DFT results

- short-circuited CoSi<sub>2</sub>(001)/Hf<sub>0.5</sub>Zr<sub>0.5</sub>O<sub>2</sub>(001)/CoSi<sub>2</sub>(001) capacitor with a ferroelectric Pca2_1 film and Si-terminated electrodes, 10 cation planes thick, ordered alloy, fluorite-type CoSi2 strained to fit the film, abrupt single-domain model, polarization counted from cubic fluorite: r²SCAN+rVV10 (remark: not checked against measurements) min. principal electrode strain for lattice matching to the film (tensile > 0) -5.1 %, max. principal electrode strain for lattice matching to the film (tensile > 0) -1.2 %
- imidazole adsorbed on bare Mo(110), coverage 0.89 per nm², intact: rev-vdW-DF2 shortest C(adsorbate)-Mo(surface) bond length 2.15 Å
- PtZr (space group #63), r2SCAN structure, axes a < c < b: HSE06 + Boltzmann transport with a constant mean free path (remark: the same calculation in r2SCAN missed its lab check; the lattice has imaginary phonons at 295 K in one or more functionals) ordinary Hall coefficient R<sub>0</sub> at 295 K in a weak field parallel to a (negative for electron-like carriers) -6.23 ×10⁻¹⁰ m³/C, 295 K ordinary Hall coeff. (low field, B along b, − for electrons, + for holes) -3.19 ×10⁻¹⁰ m³/C, ordinary weak-field Hall coefficient at 295 K with the field along the c axis (negative for electron-like carriers) -1.76 ×10⁻¹⁰ m³/C, orientation-averaged normal Hall coefficient at 295 K (low field, negative for n-type conduction) -3.73 ×10⁻¹⁰ m³/C
- a single Pt adatom at a B step (with a triangular microfacet) of Pt(111): transition-state theory on r²SCAN+rVV10 with PBEsol's prefactor (remark: this method missed its lab check on barriers; the slab's magnetism may be an artefact) k<sub>terrace</sub> per path for hopping (T = 25 °C) 8e+06 s⁻¹, k<sub>terrace</sub> per path for hopping (T = 100 °C) 9.6e+07 s⁻¹, k<sub>terrace</sub> per path for hopping (T = 250 °C) 1.6e+09 s⁻¹, k<sub>terrace</sub> per path for hopping (T = 400 °C) 7.8e+09 s⁻¹
- non-crystalline In-Ga oxide of metal composition In:Ga = 1:5, O atom (bonded to 3 Ga; 3.57 Å from the defect) at interstitial H (charge -1; as a hydroxyl; nearest metals Ga at 2.4 Å, Ga at 2.7 Å, In at 2.7 Å, Ga at 2.9 Å and Ga at 3.6 Å): DFT-r2SCAN (remark: such values missed their lab check; a learned potential made the glass; metals trap two of the electrons, and in HSE06 such forms are almost never as stable as charge +1; includes a lasting rearrangement of the glass) ¹⁷O quadrupole coupling constant (C_Q) 4.42 MHz, electric-field-gradient (EFG) asymmetry η 0.56
- Ta(CH<sub>3</sub>)<sub>3</sub>Cl<sub>2</sub>* dissociation to Ta(CH<sub>2</sub>)(CH<sub>3</sub>)<sub>2</sub>Cl<sub>2</sub>* + H* over ε-TaN(10-11) with N termination: rev-vdW-DF2 (remark: this method puts whole depositions too far uphill) ΔE of reaction with adsorbates at infinite separation -1.20 eV
- tantalum disilicide (TaSi<sub>2</sub>) (space group #180), Si-site Ni (NiSi), rich limits set by the pure elements or spontaneous vacancies, ignoring other compounds: RPBE on r²SCAN geometries (remark: not checked against measurements) solution energy of Ni under Ta-rich conditions, relative to bulk Ni -0.35 eV, solution energy of Ni under Si-rich conditions, relative to bulk Ni 0.31 eV
- amorphous Ga<sub>2</sub>O<sub>3</sub> (a-Ga<sub>2</sub>O<sub>3</sub>), Ga atom (bonded to 4 O; 2.86 Å from the defect) at an O vacancy holding two H (charge 0; as two H on metals; the missing O was bonded to 3 Ga; nearest metals Ga at 1.7 Å, Ga at 1.9 Å, Ga at 2.1 Å, Ga at 2.9 Å and Ga at 3.2 Å): DFT-r2SCAN (remark: such values missed their lab check; a learned potential made the glass) ⁷¹Ga QCC (C_Q) 25.7 MHz, electric-field-gradient (EFG) asymmetry η 0.50
- 3-layer WSe<sub>2</sub> with AbA CaC AbA stacking, sites lettered from the bottom, anions in capitals: r²SCAN+rVV10 (remark: not checked against measurements) CBM weight on layer 2 from the bottom 55 %, CBM weight on layer 3 from the bottom 22 %
- Al3Sc (space group Pm-3m), Sc vacancy: RPBE + dilute-defect thermodynamics (remark: not checked against measurements) effective defect formation energy in the stoichiometric compound at low temperature 1.06 eV
- In-Ga-Zn oxide (amorphous, 2:1:1 metal atomic ratio), In atom (bonded to 6 O; to 5 O without the defect; 2.56 Å from the defect) at interstitial H (charge +1; as a hydroxyl; nearest metals Zn at 2.5 Å, In at 2.6 Å, In at 2.7 Å, In at 2.9 Å and In at 3.2 Å): DFT-r2SCAN (remark: not checked against measurements; a learned potential made the glass; without the cell's charged background, about 0.2 eV higher per unit of positive charge; with the core hole its sign may differ) initial-state In 1s core-level binding energy shift relative to the In average in the defect-free film 0.29 eV, In 1s binding energy shift in the initial-state approximation, relative to the same atom without the defect 0.24 eV
- zinc monoxide (ZnO), O-site N (NO), charge -1, C3v symmetry, local vibrational mode: the highest of 3, 2-fold degenerate: DFT-r2SCAN (remark: its lab check passed, but had no case like this) wave number within the harmonic approximation 646 1/cm, harmonic vibrational frequency with the defect's ¹⁴N replaced by ¹⁵N 628 1/cm
- fcc Ir(100) surface with one Si adatom per surface cell, 118 Å² surface cell: PBEsol+SOC + Boltzmann transport (remark: the same calculation in r2SCAN missed its lab check) degree of diffuse electron scattering, 1 - p (0 when purely specular) 0.441, surface-scattering contribution to the resistivity–thickness product per surface, thick-film limit 3.39 μΩ cm nm, σ<sub>d</sub> (diffuse scattering, per defect) 20.3 Å², defect-induced increase in the resistivity-thickness product, scaled to a defect density of 1 nm⁻² 1.56 μΩ cm nm
- non-crystalline In-Zn oxide of metal composition In:Zn = 1:2, O atom (bonded to 1 In and 3 Zn; 3.45 Å from the defect) at an O vacancy (charge +2; the missing O was bonded to 1 In and 3 Zn; nearest metals In at 2.3 Å, Zn at 2.4 Å, Zn at 2.5 Å, Zn at 2.7 Å and Zn at 3.3 Å): DFT-r2SCAN (remark: such values missed their lab check; a learned potential made the glass) ¹⁷O quadrupole coupling constant (C_Q) -1.44 MHz, electric-field-gradient (EFG) asymmetry η 0.62
- B2 RuSc (space group #221): RPBE (remark: not checked against measurements) λ<sub>ep</sub> 0.416, transport lambda from the Eliashberg transport spectral function, 2∫α²_trF(ω)/ω dω 0.390, Allen-Dynes logarithmic average phonon frequency 17.0 meV
- gas-phase ion-pair formation e⁻ + BiPh2 → BiPh⁺ + Ph⁻ + e⁻: B2GP-PLYP-D3(BJ)//ωB97X-D3(BJ) (remark: not checked against measurements) thermodynamic threshold (T = 0 K) 8.41 eV
- gaseous LaCl3(AsH3), name: (arsine)trichlorolanthanum: ωB97M-V//ωB97X-D3(BJ) (remark: not checked against measurements) vertical ionization energy 10.78 eV, ionization energy (adiabatic) 9.20 eV, vertical electron affinity EA_v 0.48 eV, adiabatic electron affinity (AEA) 1.01 eV, anion VDE 1.31 eV
- a-HfO<sub>2</sub> with a surface OH coverage of 6.7 per nm², reaction HfCl4 → HfCl3* + Cl* at a full inhibitor layer of trimethoxy(phenyl)silane (bound by SiPh(OMe)3 + H* → SiC8H11O2* + CH4O; 2.5 per nm²), 1.19 nm² cell, gas at 10 Pa: transition-state theory on ωB97M-V//r²SCAN+rVV10 (remark: not checked against measurements; an unconfirmed saddle; one patch of a glass that a learned potential made; the product can fall back, so it assumes a further step that takes 1 s; with estimated vibrations) log10 of the net rate per site in s⁻¹ at 150 °C, ignoring competing reactions -16.5, log10 of the net rate per site in s⁻¹ at 250 °C, ignoring competing reactions -15.9, log10 of the net rate per site in s⁻¹ at 350 °C, ignoring competing reactions -15.5
- gaseous MoCl4Br, name: bromotetrachloromolybdenum: ωB97X-D3(BJ) shortest Mo–Cl bond length (central atom to ligand) 2.188 Å, longest center-to-ligand Mo–Cl distance 2.279 Å, r(Mo-Br) 2.369 Å, minimum bond angle θ(Br–Mo–Cl) 88 °, largest angle subtended at Mo by Br and Cl 122 °, smallest Cl–Mo–Cl bond angle 88 °
- the aqueous half-reaction [Cr(OH)2(H2O)4]⁺ + H⁺ + e⁻ ⇌ [Cr(OH)(H2O)4]⁺ + H2O: PBE0-D3(BJ)/SMD//B3LYP-D4 with 12 explicit outer waters (remark: the method's mean absolute error on like measurements is 0.19 V) standard reduction potential on the SHE scale -0.26 V
- H-precovered GaN(0001), reaction site excepted, reaction OH* + H* → H2O(g) (recombinative desorption) at two neighbouring top atoms (Ga-OH and Ga-H), H on three top atoms in four, 1.05 nm² cell: rev-vdW-DF2//r²SCAN+rVV10 (remark: not checked against measurements) overall reaction energy, products separated 2.59 eV, reaction energy, final state = products on the surface before desorption 1.38 eV, desorption energy of the gas-phase product 1.22 eV
- intrinsic stacking fault (ISF) on (111) in random fcc Au<sub>0.917</sub>Sn<sub>0.083</sub>, without segregation: PBEsol on r²SCAN geometries (remark: the same calculation in r2SCAN missed its lab check) specific fault energy -14.5 mJ/m²
- wurtzite AlN with 25% Mg and 25% Zr on the cation sublattice, stress-free, one quasi-random Al24Mg12Zr12N48 cell: DFT-HSE06 (remark: the same calculation in r2SCAN+rVV10 missed its lab check) thickness-mode electromechanical coupling coefficient kt² 32.1 %
- bare Ru(0001) surface, Si atom (bonded to 4 Cl) of intact adsorbed SiCl4, coverage 0.99 per nm²: RPBE ΔSCF on r²SCAN+rVV10 geometries (remark: not checked against measurements; at best metastable, as a reacted form is lower) Si 2p3/2 BE shift from Si with 4 bonded Cl neighbors in SiCl<sub>4</sub> vapor (WF of the adsorbate-free surface added) -2.02 eV
- substitutional aluminum impurity on a host site 4.5 Å below the stepped (211) face of rhodium: rev-vdW-DF2 height of the aluminum atom over the uppermost atoms of the pristine surface -4.55 Å, shift of Al from its lattice site 0.01 Å, distance from the aluminum atom to its nearest rhodium neighbor 2.66 Å, partial charge on Al from Bader analysis 1.95 e, maximum host-atom displacement 0.02 Å
- gaseous VCl3(NCO)⁺, singlet, cation of: trichloro(isocyanato)vanadium: ωB97X-D3(BJ) Hirshfeld charge q(V) 0.53 e, charge on each chlorine atom by Hirshfeld partitioning 0.11 e, Hirshfeld charge on the isocyanato ligand 0.14 e
- NaCl-type MgO with 4 Be substituted for Mg per 16 formula units, one quasi-random cell, (111) film at 0% biaxial strain, space group P1: r²SCAN+rVV10 (remark: not checked against measurements; for one orientation of the dopants) computed band gap E<sub>g</sub> 5.51 eV
- gas-phase reaction ZnMe(OPh) → ZnMe + OPh: a collision-limit estimate on PBE0-D3(BJ) (remark: not checked against measurements) log10 of an upper bound on the high-pressure rate constant in s⁻¹ at 200 °C -14.7, log10 of an upper bound on the high-pressure rate constant in s⁻¹ at 300 °C -9.0, log10 of an upper bound on the high-pressure rate constant in s⁻¹ at 400 °C -4.9
- α-quartz silicon(IV) oxide, interstitial Al (Al<sub>i</sub>): DD-RSH-CAM (remark: a lower state may be missing; the host's gap may be too wide; this method missed its lab check) charge-state transition level (3+/1+) referenced to the VBM 5.45 eV, charge-state transition level (3+/1+) under the CBM 5.48 eV, charge-state transition level (1+/1-) referenced to the VBM 7.95 eV, charge-state transition level (1+/1-) under the CBM 2.97 eV
- the gas-phase reaction WO2F2 → WO2F + F: PBE0-D3(BJ) W-F bond distance to the departing ligand in the reactant complex 1.842 Å, total Mayer-Wiberg bond order to the leaving ligand 0.74, relaxed stretching force constant of the bond being broken 507 N/m, q<sub>Bader</sub>(LG), reactant (LG = leaving group) -0.64 e, vertical electronic dissociation energy (unrelaxed fragments) 597 kJ mol⁻¹
- AsCaPt (space group #109): DFT-r2SCAN lattice parameter a 4.194 Å, length of lattice vector c 43.898 Å; vs expt.: a = 4.183, c = 43.711 Å
- single gas-phase pair of neutral He and Sr atoms, lowest electronic state found, relative to the separate atoms: scalar-relativistic Hartree-Fock (remark: not checked against measurements) interaction energy at a separation of 3.5 Å 0.112 eV, interaction energy at a separation of 3.75 Å 0.075 eV